First-principles data

At the DFT-PBEsol level, Sc-doped anatase TiO<sub>2</sub> (3 Sc substituting for Ti and 1 interstitial Sc per 16 formula units) (most favorable arrangement found, P1 symmetry, no external stress, a ≤ b in the ideal anatase frame) (remark: the same calculation in PBEsol on the r2SCAN+rVV10 structure missed its lab check) shows an optical relative permittivity parallel to a of 6.18, a high-frequency dielectric constant along b of 5.89 and a high-frequency dielectric constant along c of 5.64.
According to PBEsol on r2SCAN+rVV10 geometries, perovskite CaTiO<sub>3</sub>:Y,Al (6 Y_Ca + 6 Al_Ti per 8 f.u.) (single SQS, zero stress, space group Pm, pseudocubic axes a ≤ b ≤ c) (remark: this method missed its lab check) has an optical relative permittivity parallel to a of 4.60, a high-frequency dielectric constant along b of 4.63 and a high-frequency dielectric constant along c of 4.54.
At the PBEsol on r2SCAN+rVV10 geometries level, rutile TiO2 with 1 Mg for Ti and 1 O vacancy in 8 formula units (lowest arrangement found, (001) film at -2% biaxial strain, space group Cm, the ideal rutile cell's axes a ≤ b) (remark: this method missed its lab check) shows an optical relative permittivity parallel to a of 6.22, a high-frequency dielectric constant along b of 6.22 and a high-frequency dielectric constant along c of 6.87.
According to PBEsol on r2SCAN+rVV10 geometries, In-doped, O-deficient anatase TiO<sub>2</sub> (2 In_Ti + 1 V_O in 12 f.u.) (most favorable arrangement found, P1 symmetry, no external stress, a ≤ b in the ideal anatase frame) (remark: this method missed its lab check) has an optical relative permittivity parallel to a of 5.95, a high-frequency dielectric constant along b of 5.45 and a high-frequency dielectric constant along c of 5.53.
At the PBEsol on r2SCAN+rVV10 geometries level, perovskite SrHfO<sub>3</sub> with 1 Sc substituting for Hf and 1 H interstitial per 8 formula units (most stable configuration found, fully relaxed, P1 symmetry, pseudocubic a ≤ b ≤ c) (remark: this method missed its lab check) shows an optical relative permittivity parallel to a of 4.42, a high-frequency dielectric constant along b of 4.42 and a high-frequency dielectric constant along c of 4.35.
According to DFT-PBEsol, rutile TiO<sub>2</sub> with 1 Ti replaced by Nd and 1 O by F in a supercell of 8 formula units (lowest in energy of the arrangements tried, relaxed to σ<sub>ij</sub> = 0, P1 space group, indexed on the ideal rutile cell with a ≤ b) (remark: the same calculation in PBEsol on the r2SCAN+rVV10 structure missed its lab check; the rutile cell is partly reconstructed) has an optical relative permittivity parallel to a of 5.48, a high-frequency dielectric constant along b of 5.43 and a high-frequency dielectric constant along c of 6.25.
According to r2SCAN+rVV10, perovskite SrTiO3 with 1 Ga for Ti and 1 F for O in 4 formula units (lowest arrangement found, stress-free, space group Pm, pseudocubic axes a ≤ b ≤ c) (remark: not checked against measurements; from finite fields, so perhaps 2-3% low) has an optical relative permittivity parallel to a of 4.92, a high-frequency dielectric constant along b of 4.86 and a high-frequency dielectric constant along c of 4.58.
According to DFT-PBEsol, perovskite SrTiO<sub>3</sub>:La,Sc (2 La_Sr + 2 Sc_Ti per 8 f.u.) (single SQS, fully relaxed, space group Cc, pseudocubic a ≤ b ≤ c) (remark: the same calculation in PBEsol on the r2SCAN+rVV10 structure missed its lab check; its symmetry isn't settled) has an optical relative permittivity parallel to a of 5.64, a high-frequency dielectric constant along b of 5.64 and a high-frequency dielectric constant along c of 5.64.
At the PBEsol on r2SCAN+rVV10 geometries level, Ruddlesden-Popper Ba2TiO4 ((001) film at 0% biaxial strain, space group Fmm2, the ideal Ruddlesden-Popper cell's axes a ≤ b) (remark: this method missed its lab check) shows an optical relative permittivity parallel to a of 5.25, a high-frequency dielectric constant along b of 5.25 and a high-frequency dielectric constant along c of 5.01.
At the DFT-PBEsol level, TiO<sub>2</sub> in the rutile structure ((001) film coherently strained to MoO<sub>2</sub>, space group I-4, ideal rutile axes with a ≤ b) (remark: the same calculation in PBEsol on the r2SCAN+rVV10 structure missed its lab check) shows an optical relative permittivity parallel to a of 5.80, a high-frequency dielectric constant along b of 5.80 and a high-frequency dielectric constant along c of 7.86.
At the DFT-PBEsol level, perovskite SrTiO<sub>3</sub>:Al,F (1 Al_Ti + 1 F_O per 8 f.u.) (most stable configuration found, fully relaxed, P1 symmetry, pseudocubic a ≤ b ≤ c) (remark: the same calculation in PBEsol on the r2SCAN+rVV10 structure missed its lab check; its symmetry isn't settled) shows an optical relative permittivity parallel to a of 5.78, a high-frequency dielectric constant along b of 5.80 and a high-frequency dielectric constant along c of 5.55.
At the PBEsol on r2SCAN+rVV10 geometries level, Ruddlesden-Popper Sr<sub>2</sub>TiO<sub>4</sub> with 2 Sr replaced by Ba per 4 formula units (lowest arrangement found, stress-free, space group Pmma, the ideal Ruddlesden-Popper cell's axes a ≤ b) (remark: this method missed its lab check) shows an optical relative permittivity parallel to a of 5.20, a high-frequency dielectric constant along b of 5.20 and a high-frequency dielectric constant along c of 4.88.